Calculated properties

Task: estimate the GGA-PBEsol result for rhombohedral MoZrNa2O6 (R3, no. 146).
Answer: formation energy -2.5 eV/atom